Calculated properties

crystal	case	functional	remark	result
gas-phase reaction cyclo[C(CH3)(SiH3)CHCHCHCH] → cyclo[C(SiH3)CHCHCHCH] + CH3	-	optB88-vdW//PBE0-D3(BJ)	not checked against measurements	reaction enthalpy ΔrH at T = 298 K 289.5 kJ mol⁻¹
the gas-phase reaction Te(iBu)2 → TeH(iBu) + Me2C=CH2	-	ωB97M(2)//PBE0-D3(BJ)	not checked against measurements	reaction enthalpy ΔHr at T = 298 K 82.7 kJ mol⁻¹
gas-phase reaction W(NtBu)2(NMe2)2 + HF → W(NtBu)2F(NMe2) + HNMe2	-	ωB97M(2)//PBE0-D3(BJ)	not checked against measurements	reaction enthalpy ΔHr at T = 298 K -47.0 kJ mol⁻¹
homogeneous gas reaction InF3 + SiH2 → In(SiH2F)F2 (bond insertion)	-	CCSD(T)//ωB97X-D3(BJ)	-	enthalpy change of the reaction at 298 K -352.5 kJ mol⁻¹
gas-phase reaction Ti(tBu)(NMe2)3 → TiH(NMe2)3 + Me2C=CH2	-	ωB97M-V//PBE0-D3(BJ)	not checked against measurements	reaction enthalpy ΔHr at T = 298 K 89.2 kJ mol⁻¹; reaction Gibbs free energy at 298 K and 1 bar 35 kJ mol⁻¹; reaction Gibbs free energy at 500 K and 1 bar -3 kJ mol⁻¹; reaction Gibbs free energy at 700 K and 1 bar -40 kJ mol⁻¹
gas-phase formation of TaHCl4 and SiHCl3 from TaCl5 and SiH2Cl2 via ligand exchange	-	PBE0-D3(BJ)//ωB97X-D3(BJ)	not checked against measurements	enthalpy change of the reaction at 298 K 27.0 kJ mol⁻¹
the gas-phase abstraction MoBr4 + H → MoBr3 + HBr	-	CCSD(T)//ωB97X-D3(BJ)	the same calculation in ωB97M-V missed its lab check on transition metals' reaction enthalpies	enthalpy change of the reaction at 298 K -91.2 kJ mol⁻¹
the gas-phase addition OsO4 + H2 → OsH(O)3(OH)	-	r2SCAN-D4//ωB97X-D3(BJ)	not checked against measurements; a species has a lower, rearranged form	enthalpy change of the reaction at 298 K 71.6 kJ mol⁻¹
gas-phase reaction Si(CH3)3(OC(CF3)(CHC(CF3)(O))) → Hhfac + Si(CH2)(CH3)2	Hhfac: hexafluoroacetylacetone (enol)	PBE0-D3(BJ)	not checked against measurements	reaction enthalpy ΔrH at T = 298 K 286.8 kJ mol⁻¹; reaction entropy at 298 K and 1 bar 171 J/(mol K)
gas-phase reaction TiF3 → TiF2 + F	-	optB88-vdW//PBE0-D3(BJ)	-	reaction enthalpy ΔrH at T = 298 K 646.0 kJ mol⁻¹
gas-phase reaction Rh(CH2CHCHCH2)Cp → Rh(CH2CHCHCH)Cp + H	-	CCSD(T)//PBE0-D3(BJ)	not checked against measurements	reaction enthalpy ΔrH at T = 298 K 409.2 kJ mol⁻¹
gas-phase reaction B(NEtMe)3 → B(NHMe)(NEtMe)2 + C2H4	-	ωB97M-V//PBE0-D3(BJ)	not checked against measurements	reaction enthalpy ΔHr at T = 298 K 76.2 kJ mol⁻¹; reaction Gibbs free energy at 298 K and 1 bar 22 kJ mol⁻¹; reaction Gibbs free energy at 500 K and 1 bar -16 kJ mol⁻¹; reaction Gibbs free energy at 700 K and 1 bar -54 kJ mol⁻¹
gas-phase reaction Sn(NEt2)4 + NH3 → Sn(NH2)(NEt2)3 + HNEt2	-	ωB97M(2)//PBE0-D3(BJ)	not checked against measurements	reaction enthalpy ΔHr at T = 298 K -3.3 kJ mol⁻¹
the gas-phase insertion IrH(CO)4 + SiH2 → Ir(SiH3)(CO)4	-	r2SCAN-D4//ωB97X-D3(BJ)	the same calculation in ωB97M-V missed its lab check on transition metals' reaction enthalpies	enthalpy change of the reaction at 298 K -283.7 kJ mol⁻¹
gas-phase reaction MoCl5 + Si(OSiH3)3 → MoCl4 + SiCl(OSiH3)3	second reactant: a molecular model of an E′ centre, which is a threefold Si with an unpaired electron; surface modeled: silica	r2SCAN-D4//ωB97X-D3(BJ)	not checked against measurements	enthalpy change of the reaction at 298 K -284.7 kJ mol⁻¹
gas-phase reaction HfCpCl3 + Si(OH)(OSiH3)3 → Hf(OSi(OSiH3)3)Cl3 + CpH	second reactant: a molecular model of a lone silanol; surface modeled: silica	ωB97M-V//ωB97X-D3(BJ)	not checked against measurements	enthalpy change of the reaction at 298 K 6.8 kJ mol⁻¹; free enthalpy of reaction ΔrG at 100 °C and 1 bar 19.1 kJ mol⁻¹; free enthalpy of reaction ΔrG at 200 °C and 1 bar 22.9 kJ mol⁻¹; free enthalpy of reaction ΔrG at 300 °C and 1 bar 26.8 kJ mol⁻¹; free enthalpy of reaction ΔrG at 400 °C and 1 bar 30.7 kJ mol⁻¹
gas-phase reaction Hf(CH3O)(MeCp)2(CH3) → Hf(CH3O)(MeCp)2 + CH3	-	r2SCAN-D4//PBE0-D3(BJ)	not checked against measurements	reaction enthalpy ΔrH at T = 298 K 252.0 kJ mol⁻¹
homogeneous gas reaction PtCl2(CO)2 + SiCl2 → Pt(SiCl3)Cl(CO)2 (bond insertion)	-	PW6B95-D3(BJ)//ωB97X-D3(BJ)	the same calculation in ωB97M-V missed its lab check on transition metals' reaction enthalpies	enthalpy change of the reaction at 298 K -259.7 kJ mol⁻¹
the gas-phase reaction SbBr3 + NH3 → SbBr2(NH2) + HBr	-	ωB97M(2)//PBE0-D3(BJ)	not checked against measurements	reaction enthalpy ΔHr at T = 298 K 75.9 kJ mol⁻¹
gas-phase reaction Pt(MeCp)Me3 + NH3 → PtMe3(NH2) + MeCpH	-	ωB97M-V//PBE0-D3(BJ)	not checked against measurements	reaction enthalpy ΔHr at T = 298 K 171.1 kJ mol⁻¹; reaction Gibbs free energy at 298 K and 1 bar 158 kJ mol⁻¹; reaction Gibbs free energy at 500 K and 1 bar 149 kJ mol⁻¹; reaction Gibbs free energy at 700 K and 1 bar 139 kJ mol⁻¹
gas-phase reaction SiH2(NMe2)2 → SiH3(NMe2) + MeN=CH2	-	r2SCAN-D4//PBE0-D3(BJ)	not checked against measurements	reaction enthalpy ΔHr at T = 298 K 163.6 kJ mol⁻¹
gas-phase reaction Ir(thd)(CO)2 + NH3 → Ir(NH2)(CO)2 + Hthd	thd: 2,2,6,6-tetramethyl-3,5-heptanedionato	CCSD(T)//PBE0-D3(BJ)	not checked against measurements	reaction enthalpy ΔHr at T = 298 K 140.3 kJ mol⁻¹
gas-phase reaction Rh(MeCp)(chd) → Rh(cyclo[CH2CHCHCHCHCH]) + cyclo[C(CH3)CHCH2CHCH]	chd: 1,3-cyclohexadiene	PBE0-D3(BJ)	not checked against measurements; a ground state's spin is unsure	reaction enthalpy ΔrH at T = 298 K 349.8 kJ mol⁻¹; reaction entropy at 298 K and 1 bar 202 J/(mol K)
gas-phase reaction HfMe4 + HF → HfMe3F + CH4	-	PBE0-D3(BJ)	-	reaction enthalpy ΔHr at T = 298 K -231.0 kJ mol⁻¹; reaction entropy at 298 K and 1 bar -1 J/(mol K)